Computed values

Q: What does r2SCAN+rVV10 give for monoclinic ordered In$_{0.2}$Al$_{0.8}$As (No. 5)?
A: The volume is 23.7 Å³/atom.

Task: estimate the r2SCAN+rVV10 result for monoclinic CaSnTa$_2$O$_8$ (No. 15) (NSP calculation).
Answer: volume 12.3 Å³/atom

Task: estimate the r2SCAN+U result for orthorhombic V$_4$O$_9$(OH) (No. 39).
Answer: volume 12.3 Å³/atom

Task: estimate the DFT (r2SCAN) result for tetragonal SrNbWO$_6$ (No. 131).
Answer: volume 13.4 Å³/atom

Q: What does r2SCAN+rVV10 give for monoclinic Cu$_2$HgRuSe$_4$ (No. 10)?
A: The volume is 18.9 Å³/atom.

Task: estimate the DFT (r2SCAN) result for orthorhombic ErMnSi (No. 62).
Answer: volume 18.5 Å³/atom

Task: estimate the r2SCAN+rVV10 result for Zn3AlAs3 (C2221).
Answer: volume 20.5 Å³/atom

Q: What does DFT (r2SCAN) give for monoclinic PbHfO$_4$ (No. 13)?
A: The volume is 15.0 Å³/atom.